Rb2MgZnF6 (Fm-3m) | DFT-r2SCAN (remark: doubtful) | hole mass (harmonic mean over directions): 5.085 m_e
monoclinic Ge₂O₄Pt (No. 14) | r²SCAN+rVV10 | hole mass (harmonic mean over directions): 0.953 m_e | median energy of the optical transitions: 5.977 eV
Cu2HgSiSeS2Te (Cm) | DFT-r2SCAN (remark: doubtful) | hole mass (harmonic mean over directions): 0.786 m_e
monoclinic C₂₀H₈N₂S₄ (No. 4), at 3 GPa | rVV10 (remark: doubtful) | hole mass (harmonic mean over directions): 1.485 m_e
tetragonal ordered Si₀.₁₂₅Ge₀.₈₇₅ (No. 115), at 4.5 GPa | DFT-PBEsol (remark: doubtful: the gap is so narrow that the bands may be inverted) | hole mass (harmonic mean over directions): 0.092 m_e
Zr2Sn2S5Se3 (P3m1) | TM | hole mass (harmonic mean over directions): 0.336 m_e
cubic Cl₆Cs₂Th (No. 225) | DFT-r2SCAN (remark: doubtful) | hole mass (harmonic mean over directions): 2.535 m_e
monoclinic O₅Ta₂ (No. 12), -0.75% biaxial strain in the (010) plane | DFT-r2SCAN (remark: doubtful: it relaxed to a cell whose proportions differ from the given one's by over 8%) | hole mass (harmonic mean over directions): 1.266 m_e | energy relative to the unstrained cell: 1.062 meV/atom | mean in-plane stress, positive in tension: -1.103 GPa
tetragonal ordered Ga₀.₈Al₀.₂As (No. 82) | DFT (LDA) | hole mass (harmonic mean over directions): 0.113 m_e | shear modulus (Hill average): 45.24 GPa | Young's modulus (Hill average): 112.7 GPa | Poisson's ratio (Hill average): 0.245 | Vickers hardness (empirical estimate): 6.832 GPa
hexagonal Kr (No. 194), at 1 GPa | DFT (LDA) | hole mass (harmonic mean over directions): 1.276 m_e
Pb3Ti2SnO9 (Cm), -3% uniaxial strain along [001] | AM05 | hole mass (harmonic mean over directions): 0.627 m_e
orthorhombic HfO₈Sn₃ (No. 21), on the lattice of Sn3GeO8 | SG4 | hole mass (harmonic mean over directions): 2.191 m_e
trigonal O₆Pd₂Zr (No. 162) | mBEEF | hole mass (harmonic mean over directions): 1.508 m_e
rhombohedral Mg₃S₄SeSn₂ (No. 160) | DFT-PBEsol | hole mass (harmonic mean over directions): 1.647 m_e
monoclinic CdHg₃Mg₄S₂Se₆ (No. 8), +2% uniaxial strain along [010], other dimensions held | PBEsol+D3(BJ) | hole mass (harmonic mean over directions): 0.231 m_e
tetragonal CaMgP₄Si₂ (No. 82) | DFT-PBEsol | hole mass (harmonic mean over directions): 0.509 m_e